At the hybrid DFT (HSE06) level, ordered K1.5Rb0.5GeAs2 (Cm, no. 8) shows a lattice constant a of 15.29 Å, a lattice parameter b of 6.602 Å, a c of 7.151 Å, a ρ of 3.365 g/cm^3, an average nearest-neighbor distance ⟨d_NN⟩ of 2.862 Å and a lattice angle β of the conventional cell of 117.7 °.
According to PET-OMAD-S (machine-learned potential), TiMoCN (P31m) has a shear modulus (VRH average) of 128.2 GPa, an E_VRH of 330.9 GPa, a second-order elastic constant C11 of 403.4 GPa, a second-order elastic constant C12 of 221.1 GPa, a second-order elastic constant C13 of 137.9 GPa and a second-order elastic constant C33 of 572.8 GPa.